When ordered K0.5Li0.5I (Cmcm, No. 63) is calculated with r2SCAN+rVV10 shifted to the HSE06 gap, the direct absorption edge (α = 1 μm⁻¹) is 5.02 eV, the computed E_onset − E_g is 0.13 eV, the direct absorption edge (α = 10 μm⁻¹) is 5.88 eV, the absorption coefficient at 589 nm from direct transitions is 0.00 per μm and the ideal PCE at 0.5 μm absorber thickness (direct transitions only) is 0.0 %.

When Zn3Nb4Ti2C3 (C2/c, No. 15) is calculated with r2SCAN, the heat of formation is -0.50 eV per atom.

We ran r2SCAN on Zn9Mg2Ca (R-3m, No. 166) and found that its modulus of the magnesium nuclear quadrupole coupling e²Qq/h is 0.492 MHz and its highest nuclear quadrupole resonance frequency of magnesium is 0.148 MHz.

We ran r2SCAN on CsNa3N4O12 (R32, No. 155) and found that its avg. Bader vol. (Cs) is 33.2 Å3, its avg. Bader vol. (Na) is 8.8 Å3, its avg. Bader vol. (N) is 6.1 Å3 and its avg. Bader vol. (O) is 17.2 Å3.

We ran r2SCAN on TaIrAl2 (P4/mmm) and found that its EFG V_zz (Ta) is 19.0 ×10²¹ V/m², its electric field gradient asymmetry η at the tantalum nucleus is 0.00, its modulus of the tantalum nuclear quadrupole coupling e²Qq/h is 1454 MHz, its highest nuclear quadrupole resonance frequency of tantalum is 312 MHz, its EFG V_zz (Al) is -1.24 ×10²¹ V/m² and its electric field gradient asymmetry η at the aluminum nucleus is 0.00.

When Ga6CaTe10 (C2, No. 5) is calculated with r2SCAN+rVV10, the nearest-neighbour Ga–Te distance is 2.56 Å and the nearest-neighbour Ca–Te distance is 3.20 Å.

When PuMn2Sr3O9 (C2/m, No. 12) is calculated with r2SCAN+U shifted to the HSE06 gap, the refractive index for 589 nm light polarised at an angle of 35° to the a-axis is 1.48, the principal refractive index at 589 nm (axis inclined 36° to c) is 2.39 and the index of refraction for b-polarized light (589 nm) is 2.61.

We ran r2SCAN on GaNi9Ca2 (Cmmm, No. 65) and found that its Fermi-level density of states is 0.73 per eV per atom.